{"compound": "TiMnSe4", "space_group": "P2/m", "method": "rev-vdW-DF2", "net moment [μB/atom]": 0.44}
{"compound": "intermetallic VMnCoCu", "space_group": "Pmmm", "method": "PBEsol", "remark": "doubtful", "net moment [μB/atom]": 0.44}
{"compound": "Pt2FeSi (platinum iron silicide)", "space_group": "Fmmm", "method": "r²SCAN", "net moment [μB/atom]": 0.71}
{"compound": "intermetallic Mn2FeNi9", "space_group": "P-3m1", "method": "rVV10", "net moment [μB/atom]": 1.22}
{"compound": "CmS2", "space_group": "Fm-3m", "method": "HSE06", "net moment [μB/atom]": 2.00}
{"compound": "MgNdNi2P2 (magnesium neodymium nickel phosphide)", "space_group": "P-3m1", "method": "PBEsol+U", "net moment [μB/atom]": 0.52}
{"compound": "intermetallic Fe3Pt", "space_group": "P2/m", "method": "LDA (VWN)", "net moment [μB/atom]": 2.08, "observed": "Fe3Pt (Cu3Au (L1_2) type, ordered, Pm-3m): saturation moment per atom 2.2 μB (extrapolated to 0 K, magnetization)"}
{"compound": "intermetallic Fe7Mn", "space_group": "Pmmm", "method": "PBEsol", "net moment [μB/atom]": 1.95}